crystal; symmetry; case; method; result
ordered Ba0.5Ca2.5IrO6; P1; -; HLE16; calculated bandgap energy 0.81 eV
hcp cadmium metal; -; at 1.5 GPa; PET-OMAD-S (machine-learned potential); lowest optical phonon frequency at Γ (imaginary shown as negative) 38.36 cm⁻¹